DFT results

alpha-lithium hexahydroaluminate (at 300 K) was studied in r²SCAN, where its cutoff frequency for 50% of the phonon heat transport in 100 nm grains equals 121 cm-1 and its cutoff frequency for 90% of the phonon heat transport in 100 nm grains equals 192 cm-1. Within r2SCAN+U and HSE06, TmCrTeO6 in P-31c is found to have an ε∞ of 3.82, an ε_ion of 7.83, an index of refraction (n) of 1.95, a birefringence of 0.161, a reflectance in the transparent region below the gap of 0.104 and an electronic polarisability of 12.4 Å³ per formula unit. Within r2SCAN+rVV10 and r2SCAN, Ba2LaAlS5 in Cmc21 is found to have a dimensionless Fröhlich coupling strength for electrons of 1.89, a polaronic binding energy of a conduction electron of 63 meV, a polaron mass for electrons of 0.80 mₑ, a Fröhlich α (holes) of 2.88, a hole polaron binding energy of 99 meV and an effective longitudinal optical phonon frequency of 33 meV. Within r2SCAN + spin-orbit coupling, p-type conduction in RhPS4 in P-1 (remark: The undoped crystal's own electrons and holes change the coefficient by 10 μV/K or more up to 10¹⁸ per cm³ at 900 K, and the second set's often at heavier doping and lower temperature too. Those values hang on the gap, and on giving electrons and holes the same relaxation time. r2SCAN usually makes a gap too narrow. HSE06 gives these bands a gap of 2.11 eV) is found to have a thermoelectric power at 600 K and a carrier density of 1e+18 cm⁻³ of 757 uV/K, a thermoelectric power at 600 K and a carrier density of 1e+19 cm⁻³ of 559 uV/K, a thermoelectric power at 600 K and a carrier density of 1e+20 cm⁻³ of 361 uV/K and a thermoelectric power at 600 K and a carrier density of 1e+21 cm⁻³ of 167 uV/K. Within HSE06 + spin-orbit coupling, p-type conduction in CaZn2P2 in P-3m1 is found to have a maximum power factor per unit relaxation time (PF/τ) for Seebeck magnitudes ≥ 100 μV/K at 300 K of 7.4 ×10¹⁰ W/(m K² s). Within r²SCAN, Sn2(PO4)Cl in Ama2 is found to have a refractive index na (E ∥ a) of 1.989, a nb of 2.090 and an index of refraction for c-polarized light of 1.992. Electrons in K2PtH4 in P42/mnm was studied in HSE06 + spin-orbit coupling, where its thermoelectric power at 600 K and a carrier density of 1e+18 cm⁻³ equals -713 uV/K, its thermoelectric power at 600 K and a carrier density of 1e+19 cm⁻³ equals -515 uV/K, its thermoelectric power at 600 K and a carrier density of 1e+20 cm⁻³ equals -318 uV/K and its thermoelectric power at 600 K and a carrier density of 1e+21 cm⁻³ equals -134 uV/K. Within r2SCAN+U and HSE06, CaNiPd3O8 in R-3m is found to have a static dielectric constant κ of 9. Ca4Ti4GeSi3O20 in P1 was studied in r²SCAN, where its frequency of the strongest IR mode equals 85 cm-1, its integrated IR intensity (strongest peak) equals 3841 km/mol, its total integrated IR intensity equals 45234 km/mol and its max. polar LO freq. equals 1011 cm-1. N-type conduction in thorium tritelluride (ThTe3) in P21/m was studied in HSE06 + spin-orbit coupling, where its thermoelectric power at 300 K and a carrier density of 1e+18 cm⁻³ equals -523 uV/K, its thermoelectric power at 300 K and a carrier density of 1e+19 cm⁻³ equals -327 uV/K, its thermoelectric power at 300 K and a carrier density of 1e+20 cm⁻³ equals -150 uV/K and its thermoelectric power at 300 K and a carrier density of 1e+21 cm⁻³ equals -45 uV/K. paraelectric hexagonal YMO was studied in r2SCAN+U and HSE06, where its max. polar LO freq. equals 780 cm-1. Within r2SCAN + spin-orbit coupling, p-type conduction in Naples yellow (Pb2Sb2O7) in Ima2 is found to have a thermoelectric power at 900 K and a carrier density of 1e+18 cm⁻³ of 811 uV/K, a thermoelectric power at 900 K and a carrier density of 1e+19 cm⁻³ of 612 uV/K, a thermoelectric power at 900 K and a carrier density of 1e+20 cm⁻³ of 414 uV/K and a thermoelectric power at 900 K and a carrier density of 1e+21 cm⁻³ of 216 uV/K. GaMoO4 in I41md (at 600 K) was studied in r2SCAN+U, where its lattice contribution to the thermal conductivity parallel to a equals 5.9 W/m·K, its b-axis lattice thermal conductivity equals 5.9 W/m·K and its κL,c equals 5.9 W/m·K. ordered TlTe0.5S1.5 in Pnma was studied in r2SCAN+rVV10, where its 1D u_rms(Tl) at 0 K equals 0.046 angstrom, its 1D u_rms(Te) at 0 K equals 0.042 angstrom and its 1D u_rms(S) at 0 K equals 0.062 angstrom. Within r²SCAN, BaMnN3 in Cmcm is found to have an average volume per atom of 15 Å³/atom. Within r²SCAN, germanium oxide (GeO2) in Pna21 is found to have an upper-bound estimate of the polarization reversal barrier Eb of 58.1 meV per atom, an upper bound to the double-well depth of the polar distortion of 58.1 meV per atom and an energy of the nonpolar reference structure relative to the polar phase of 58.1 meV per atom. Within r2SCAN+U, InMoO4 in P21/c (at 300 K) is found to have a median MFP of heat-carrying phonons of 32 nm, a median group speed of heat-conducting phonon modes of 2.8 km s⁻¹ and a median lifetime of heat-carrying phonons of 9.3 ps. scandium aluminate (ScAlO3) in R-3 (at 300 K) was studied in r²SCAN, where its cubic force at classical thermal amplitudes (% of harmonic) equals 12, its 4ph percentage of the scattering rate of heat-carrying modes equals 3 and its 100 × κC/(κP + κC) equals 4. Within r2SCAN + spin-orbit coupling, n-type conduction in YbClF in P4/nmm (remark: The undoped crystal's own electrons and holes change the coefficient by 10 μV/K or more up to 10¹⁹ per cm³ at 600 K and up to 10²⁰ at 900 K, and the second set's often at heavier doping and lower temperature too. Those values hang on the gap, and on giving electrons and holes the same relaxation time. r2SCAN usually makes a gap too narrow. HSE06 gives these bands a gap of 2.61 eV) is found to have a thermoelectric power at 900 K and a carrier density of 1e+18 cm⁻³ of -226 uV/K, a thermoelectric power at 900 K and a carrier density of 1e+19 cm⁻³ of -223 uV/K, a thermoelectric power at 900 K and a carrier density of 1e+20 cm⁻³ of -189 uV/K and a thermoelectric power at 900 K and a carrier density of 1e+21 cm⁻³ of -76 uV/K. CoRu7 in P-6m2 was studied in r²SCAN, where its 1D u_rms(Co) at 0 K equals 0.038 angstrom and its 1D u_rms(Ru) at 0 K equals 0.030 angstrom. Within r²SCAN, Ga2Se2S in Cc is found to have a calculated minimum vertical gap between the valence and conduction bands of 2.04 eV. Within r²SCAN, Al2CS in I-42d (remark: signs depend on the cell's orientation) is found to have an ionic Pockels tensor component r63^ion of -0.20 pm/V and an ionic Pockels tensor component r41^ion of -0.27 pm/V. PbTi3O7 in P21/m was studied in r²SCAN, where its 1D u_rms(Pb) at 0 K equals 0.036 angstrom, its 1D u_rms(Ti) at 0 K equals 0.040 angstrom and its 1D u_rms(O) at 0 K equals 0.057 angstrom. Ag2MnSnS4 in I-42m (at 300 K) was studied in r²SCAN, where its lattice thermal conductivity along the a axis within a single 100 nm grain equals 0.95 W/m·K, its lattice thermal conductivity along the b axis within a single 100 nm grain equals 0.95 W/m·K and its lattice thermal conductivity along the c axis within a single 100 nm grain equals 0.51 W/m·K. P-type conduction in PbFCl-type neodymium oxychloride was studied in HSE06, where its highest power factor normalised by the relaxation time at 300 K equals 38 ×10¹⁰ W/(m K² s), its highest power factor normalised by the relaxation time at 600 K equals 62 ×10¹⁰ W/(m K² s) and its highest power factor normalised by the relaxation time at 900 K equals 73 ×10¹⁰ W/(m K² s). Pb2CdI6 in P-31m was studied in r2SCAN+rVV10, where its mean vibrational wavenumber of the Pb sublattice equals 60 cm-1, its mean vibrational wavenumber of the Cd sublattice equals 74 cm-1 and its mean vibrational wavenumber of the I sublattice equals 72 cm-1. alpha-tantalum oxyphosphate (at 300 K) was studied in r²SCAN, where its lattice thermal conductivity along the a axis within a single 100 nm grain equals 8.0 W/m·K, its lattice thermal conductivity along the b axis within a single 100 nm grain equals 8.0 W/m·K and its lattice thermal conductivity along the c axis within a single 100 nm grain equals 6.5 W/m·K. Within HSE06, LaScMoO6 in P312 is found to have an ε∞ of 4.38, an index of refraction (n) of 2.09, a birefringence of 0.135, a reflectance in the transparent region below the gap of 0.125 and an electronic polarisability of 15.7 Å³ per formula unit. Within r²SCAN, Zr9Ni2P4 in P4/mbm is found to have a mean vibrational wavenumber of the Zr sublattice of 160 cm-1, a mean vibrational wavenumber of the Ni sublattice of 174 cm-1 and a mean vibrational wavenumber of the P sublattice of 291 cm-1. Na5ReO6 in C2/m was studied in r²SCAN, where its Re–O nearest-neighbor distance equals 1.88 angstrom and its Na–O nearest-neighbor distance equals 2.28 angstrom. Within r2SCAN+rVV10, Rb2ZnGeSe4 in I-42m (at 300 K) is found to have a phonon thermal conductivity of 1.9 W/m·K, a lattice thermal conductivity without isotope scattering of 1.9 W/m·K, a lattice thermal conductivity at a grain size of 100 nm of 1.5 W/m·K, a phononic thermal diffusivity of 1.3 mm²/s, a ρc_v of 1.44 MJ/(m³ K) and an anharmonic phonon line width in % of frequency (heat-capacity-weighted average) of 2.2. Sr4AlRuO8 in Cmmm (at 600 K) was studied in r²SCAN, where its cubic force at classical thermal amplitudes (% of harmonic) equals 19, its 4ph percentage of the scattering rate of heat-carrying modes equals 13 and its 100 × κC/(κP + κC) equals 16.